Crystal & System & Functional & Remark & Result \\
\hline
aqueous-phase ligand substitution [Zn(H$_{2}$O)$_{6}$]²⁺ + C$_{4}$H$_{5}$NO$_{4}$²⁻ → [Zn(C$_{4}$H$_{5}$NO$_{4}$)(H$_{2}$O)$_{3}$] + 3 H$_{2}$O & ligand, in any protonation state: iminodiacetate & ωB97M-V/SMD//B3LYP-D4 with 12 explicit outer waters plus a DLPNO-CCSD(T) correction found without them & the same calculation in ωB97M-V/SMD missed its lab check; the method's mean absolute error on like measurements is 2.3 log units; a structure keeps a stray imaginary mode & log10 of the binding constant at 25 °C 16.1 \\
aqueous equilibrium [Sc(H2O)7]³⁺ + Cl⁻ ⇌ [ScCl(H2O)7]²⁺ & - & LC-ωPBE-D3(BJ)/SMD//B3LYP-D4 with no outer waters & the same calculation in ωB97M-V/SMD missed its lab check; the method's mean absolute error on like measurements is 8.8 log units & log10 of the binding constant at 25 °C 5.9 \\
the aqueous equilibrium [Pb(H2O)6]²⁺ + C2O4²⁻ ⇌ [Pb(C2O4)(H2O)3] + 3 H2O & ligand, in any protonation state: oxalate & PBE0-D3(BJ)/SMD//B3LYP-D4 with 12 explicit outer waters & the same calculation in ωB97M-V/SMD missed its lab check; the method's mean absolute error on like measurements is 2.2 log units & log10 of the binding constant at 25 °C 7.9 \\
the aqueous equilibrium [Ru(H2O)6]³⁺ + C6H4N3⁻ ⇌ [Ru(C6H5N3)(OH)(H2O)4]²⁺ + H2O & ligand, in any protonation state: benzotriazole & PBE0-D3(BJ)/SMD//B3LYP-D4 with no outer waters & the same calculation in ωB97M-V/SMD missed its lab check; the method's mean absolute error on like measurements is 8.8 log units & log10 of the binding constant at 25 °C 28.1 \\
the aqueous equilibrium [HfF4(H2O)2] + F⁻ ⇌ [HfF5(H2O)2]⁻ & - & ωB97M-V/SMD//B3LYP-D4 with 12 explicit outer waters plus a DLPNO-CCSD(T) correction found without them & the same calculation in ωB97M-V/SMD missed its lab check; the method's mean absolute error on like measurements is 2.3 log units & log10 of the binding constant at 25 °C 7.2 \\
the aqueous equilibrium [Cu(C2H8N2)(H2O)3]²⁺ + C2H8N2 ⇌ [Cu(C2H8N2)2(H2O)]²⁺ + 2 H2O & ligand, in any protonation state: ethylenediamine & r2SCAN-D4/SMD//B3LYP-D4 with 12 explicit outer waters & the same calculation in ωB97M-V/SMD missed its lab check; the method's mean absolute error on like measurements is 1.9 log units; a structure keeps a stray imaginary mode & log10 of the binding constant at 25 °C 10.6 \\
[Ga(H$_{2}$O)$_{6}$]³⁺(aq) + CH$_{4}$N$_{2}$S(aq) ⇌ [Ga(CH$_{4}$N$_{2}$S)(H$_{2}$O)$_{5}$]³⁺(aq) + H$_{2}$O & ligand, in any protonation state: thiourea & ωB97M-V/SMD//B3LYP-D4 with no outer waters & this method missed its lab check; the method's mean absolute error on like measurements is 8.1 log units & log10 of the binding constant at 25 °C -1.0; standard Gibbs energy of reaction at 25 °C 5.7 kJ/mol \\
[Bi(H$_{2}$O)$_{8}$]³⁺(aq) + C$_{2}$H$_{3}$N$_{3}$(aq) ⇌ [Bi(C$_{2}$H$_{3}$N$_{3}$)(H$_{2}$O)$_{7}$]³⁺(aq) + H$_{2}$O & ligand, in any protonation state: 1,2,4-triazole & LC-ωPBE-D3(BJ)/SMD//B3LYP-D4 with no outer waters & the same calculation in ωB97M-V/SMD missed its lab check; the method's mean absolute error on like measurements is 8.8 log units & log10 of the binding constant at 25 °C 0.6 \\